Calculated properties

| compound | space group | method | result | observed |
|---|---|---|---|---|
| B2O3 | Cc, monoclinic | r2SCAN meta-GGA | E_form -2.49 eV/atom | B2O3 (phase not stated): formation enthalpy = -302 kcal/mol (298 K, crystalline) |
| BiTi2O6 | P-1, triclinic | r²SCAN+rVV10 | atomic volume 11.5 Å³/atom | - |
| Zn4SnO5 | Iba2 | r²SCAN+rVV10 | density 5.69 g/cm3; energy relative to competing phases 18 meV atom⁻¹; cohesive energy 4.05 eV/atom | - |
| Nb3SbTe6 | Pmc21, orthorhombic | the learned potential PET-MAD, at its own relaxed structure and not DFT's | volume after relaxation with a machine learning potential 31.90 Å³/atom; E_f (MLIP energies, MLIP-relaxed geometries) -0.483 eV/atom; MLIP energy above competing phases (MLIP-relaxed structures) 15 meV atom⁻¹ | - |
| Fe2TiO5 | C2/m, monoclinic | LDA+U, by the generalised Bloch theorem | real-space period of the spiral magnetic order using the generalised Bloch theorem 8 angstrom | - |
| BiPd2ZrS6 | P-1, triclinic | r²SCAN+rVV10 | density 5.18 g/cm3; energy relative to competing phases 83 meV atom⁻¹; cohesive energy 4.36 eV/atom | - |
| Ca2NiCoN2 | P42/mcm | r2SCAN meta-GGA | atomic volume 14.7 Å³/atom | - |
| Li2Ti2VN5 | C2/c, monoclinic | r2SCAN meta-GGA | E_form -1.36 eV/atom | - |